Task: estimate the vdW-DF-C09 result for Ti2MgHfAs2 (I4mm, tetragonal).
Answer: volume 17.5 Å³ per atom

Q: What does PET-MAD-S 1.6 (machine-learned potential) give for Ru2TaVO8 (Imm2) (+2.4% biaxial strain in the (010) plane)?
A: The volume is 11.0 Å³ per atom.

Task: estimate the PET-MAD-S 1.6 (machine-learned potential) result for Ga5N3Se3 (Pmm2, orthorhombic).
Answer: volume 16.3 Å³ per atom

Q: What does DFT (PBEsol) give for Pb3STeSe (C2/m, monoclinic) ((100)-plane biaxial strain: +2.4%)?
A: The volume is 29.6 Å³ per atom.

Task: estimate the r2SCAN+D3(BJ) result for Pt3SeS5 (R3, rhombohedral).
Answer: volume 19.0 Å³ per atom

Task: estimate the DFT (PBEsol) result for Pd4MgSr2Sb3 (P-4m2, tetragonal) ((100)-plane biaxial strain: +1.2%).
Answer: volume 22.6 Å³ per atom

Q: What does rev-vdW-DF2 give for Se3Te2 (Cc, monoclinic) ((001)-plane biaxial strain: +2.4%)?
A: The volume is 36.0 Å³ per atom.

Q: What does DFT (PBEsol) give for Co2CrMn5Mo4 (C2/m, monoclinic)?
A: The volume is 11.9 Å³ per atom.

Q: What does DFT (PBEsol) give for HgAu2SiS3Se (Cm, monoclinic) (remark: doubtful)?
A: The volume is 22.2 Å³ per atom.

Q: What does r2SCAN meta-GGA give for MnRu4Sn3 (I4/mmm)?
A: The volume is 15.7 Å³ per atom.

Q: What does DFT (PBEsol) give for RbGeBi (P63mc, hexagonal)?
A: The volume is 35.3 Å³ per atom.

Task: estimate the r2SCAN+rVV10 result for PtSeO4 (Cmcm).
Answer: volume 11.7 Å³ per atom